Compound, Symmetry, Theory, Computed widest band gap in the vicinity of the Fermi level [eV], Computed HOMO-LUMO gap [eV]
ordered Mg0.75Cd0.125Zn0.125O, Cmmm, r2SCAN meta-GGA, 2.545, 2.545